gas-phase dissociative electron attachment e⁻ + IrCp(py) → IrCp⁻ + pyridine, py: pyridine by r2SCAN-D4//ωB97X-D3(BJ) (remark: not checked against measurements) → thermochemical onset at 0 K 2.33 eV
ion-pair production in the gas phase (e + MoHF₂ → MoHF⁺ + F⁻ + e) by B2GP-PLYP-D3(BJ)//ωB97X-D3(BJ) (remark: not checked against measurements) → thermochemical onset at 0 K 10.53 eV